First-principles data

## β-trigermanium tetranitride, (10-10) in-plane biaxial strain of -1%
GW (G₀W₀@r²SCAN) results
computed band gap: 4.2 eV

## Si4TaTi (Cm, no. 8)
WC results
remark: doubtful: it includes the strain energy of another functional's geometry
formation energy: -0.2 eV per atom